Simulation summary

The (331) surface of half-Heusler PbPtZr was studied in r2SCAN+rVV10 (remark: may be polar), where its E_surf equals 1.93 J/m².
Ag2HgSiSe4 (Pc) was studied in r2SCAN+rVV10, where its magnetization M equals 0.00 μB/atom.
Hg₆Cu₂Nb (Immm, orthorhombic) was studied in r2SCAN, where its volumetric mass density equals 13.54 g/cm³, its E_compound − E_competing phases equals 222 meV atom⁻¹, its cohesive energy E_c equals 1.67 eV atom⁻¹ and its total DOS at the Fermi energy equals 0.40 per eV per atom.
The (112̄) surface of W₂Y₂La₂CaO₁₂ (C2/m, monoclinic) was studied in r2SCAN, where its E_surf equals 0.85 J/m².
Within HSE06, Ca₂BaO₃ (P3̄m1, trigonal) is found to have a calculated direct band gap of 4.07 eV.
Sb₁₅IF₄₈ (Cm, monoclinic) was studied in optB86b-vdW, where its volumetric mass density equals 4.56 g/cm³ and its E_compound − E_competing phases equals 36 meV atom⁻¹.
BP (P63mc) was studied in r2SCAN+rVV10, where its volumetric mass density equals 2.99 g/cm³, its E_compound − E_competing phases equals -302 meV atom⁻¹ and its cohesive energy E_c equals 5.42 eV atom⁻¹. When BP (F-43m) is measured, the cohesive energy is 5.04 eV per atom (heats of formation). When BP (cubic, F-43m) is measured, the density is 2.9 g/cm³ (298 K).
Within r2SCAN, the (201̄) surface of germanium arsenide (C2/m, monoclinic) is found to have a valence band maximum below the vacuum level of 5.45 eV.
Li₃PtOHS₂ (Immm, orthorhombic) was studied in HSE06, where its calculated E_gap equals 2.30 eV.
BaB4C2N2 (Cmce) was studied in r2SCAN, where its volumetric mass density equals 3.13 g/cm³, its E_compound − E_competing phases equals 9 meV atom⁻¹ and its cohesive energy E_c equals 6.53 eV atom⁻¹.
Within r2SCAN+rVV10, Pb₂BF₇ (R3̄m, rhombohedral) is found to have a calculated direct band gap of 4.16 eV.
Ru₄Ca₃Si₄ (I4/mmm, tetragonal) was studied in r2SCAN, where its incompressibility equals 88 GPa.
AgSbS2 (Pnma) was studied in r2SCAN+rVV10, where its volumetric mass density equals 4.87 g/cm³, its E_compound − E_competing phases equals 103 meV atom⁻¹ and its cohesive energy E_c equals 3.19 eV atom⁻¹. Experiment gives AgSbS2 (phase not stated) a density of 5.2 g/cm³.
Cu₂BiSbSe₄ (Pmn2₁, orthorhombic) was studied in r2SCAN+D4, where its formation energy equals -0.27 eV atom⁻¹.
Hf₃Lu₄Se₁₂ (C2/m, monoclinic) was studied in r2SCAN+D4, where its magnetization M equals 0.00 μB/atom.
Pt₆IrNi₃B (Cmcm, orthorhombic) was studied in r2SCAN, where its elastic shear modulus equals 55 GPa and its Young's modulus E equals 153 GPa.